DFT results

Crystal	Symmetry	Method	Theoretical max. energy gap near EF [eV]	Theoretical energy gap between occupied and unoccupied states [eV]
Li4SeO5	C2/c	AM05	2.813	2.813